Calculated properties

crystal, space group, method, result
orthorhombic Mg2Ir2Ga, Immm, r2SCAN, bulk modulus K 128 GPa
orthorhombic Li4AsF, Cmc2_1, r2SCAN, energy above the ground-state hull 55 meV per atom; cohesive energy per atom 3.23 eV per atom; ρ_calc 2.57 g/cc
MgBeO2, Pna21, r2SCAN shifted to the HSE06 gap, refractive index n (λ → ∞) 1.66; clamped-ion dielectric permittivity ε(∞) 2.75; refractive index at 589 nm 1.67; Δn (long-wavelength limit) 0.007; optical birefringence at 589 nm 0.007; Vd 68
monoclinic La4SiPSe2, P2/m, r2SCAN+rVV10, E_f -1.85 eV per atom
tetragonal Sc2AuGa2, P4/mbm, r2SCAN, calculated energy gap 0.00 eV
cubic NpS2, Fm-3m, r2SCAN, magnetization 0.51 T
Pd2CuAu3In3, P-62m, r2SCAN, Pd 4d contribution to N(EF) in states per eV per Pd atom 0.20; Cu 3d contribution to N(EF) in states per eV per Cu atom 0.071; Au 5d contribution to N(EF) in states per eV per Au atom 0.082; In 5s contribution to N(EF) in states per eV per In atom 0.088; In 5p contribution to N(EF) in states per eV per In atom 0.29
trigonal Sr2LaFe3O9, P-3m1, r2SCAN + SOC, magnetocrystalline anisotropy coefficient -0.12 MJ/m³; magneto-crystalline anisotropy energy E_MCA -0.043 meV per magnetic atom
tetragonal TmMn4Al8, I4/mmm, r2SCAN, mean atomic volume 15.3 A^3/atom
tetragonal Cu4Zn4Ga, I4/mmm, r2SCAN, C11 209 GPa; C12 61.9 GPa; C13 106 GPa; C33 164 GPa; C44 72.1 GPa; C66 15.8 GPa
trigonal Ni2PdTe6, P-31m, HSE06, calculated energy gap 0.00 eV
tetragonal Y3Ga, I-4, r2SCAN, dNN(Y–Ga) 3.05 angstrom
Sc2Fe2GeSiC, Cm, r2SCAN, E_f -0.55 eV per atom
monoclinic RbBeAs, C2/m, HSE06, calculated energy gap 2.25 eV
orthorhombic WCr2Si6, C222, r2SCAN shifted to the HSE06 gap, "refractive index n (λ → ∞) 4.68; clamped-ion dielectric permittivity ε(∞) 21.9; refractive index at 589 nm 6.28; Δn (long-wavelength limit) 0.255; optical birefringence at 589 nm 1.801; E_onset (direct absorption, α = 1/μm) 1.55 eV"
triclinic C22H24CuN14O6, P-1, r2SCAN+rVV10 shifted to the HSE06 gap, RI at 589 nm (vibration direction 12° from a) 1.53; refractive index at 589 nm nearly normal to the ac plane 1.83; n at 589 nm along the indicatrix axis 4° from the crystallographic c axis 1.89
triclinic NaSc3(H2PO3)6(HPO3)2, P-1, r2SCAN, energy above the ground-state hull 0.0 meV per atom; cohesive energy per atom 4.80 eV per atom; ρ_calc 2.32 g/cc
triclinic Sr3LaTi2O8, P1, r2SCAN+U, ⟨q_Bader⟩(Sr) 1.59 e; ⟨q_Bader⟩(La) 2.09 e; ⟨q_Bader⟩(Ti) 2.19 e; ⟨q_Bader⟩(O) -1.40 e
hexagonal Ag5Co3F12, P-62m, r2SCAN, average cobalt spin moment with its induced spin polarisation included 3.32 Bohr magnetons
cubic Ca6Zn2N, Fm-3m, r2SCAN, Im ε_inter at ħω = 3 eV 4.6; Im ε_inter at ħω = 5 eV 4.7
rhombohedral K6NpO6, R-3, r2SCAN+U, K-site Vzz -4.52 ×10²¹ V/m²; η of the EFG at K 0.94; unsigned quadrupole coupling constant (QCC) of K 6.59 MHz; highest zero-field quadrupole resonance frequency of the K nuclei 3.75 MHz; O-site Vzz 3.08 ×10²¹ V/m²; η of the EFG at O 0.27
tetragonal VPt6Zn, P4/mmm, r2SCAN, average vanadium spin moment with its induced spin polarisation included 0.87 Bohr magnetons
C18H26CuN4O8S2, P-1, r2SCAN+rVV10, effective density of states in the valence band at room temperature 1.1e+20 cm⁻³; separation of the two highest valence bands in the VBM spin channel 0.60 eV; ΔE to VB top of opposite spin 0.24 eV
V2NiSi2, C2/m, r2SCAN, average Bader volume per V atom 10.7 Å^3; average Bader volume per Ni atom 13.3 Å^3; average Bader volume per Si atom 14.5 Å^3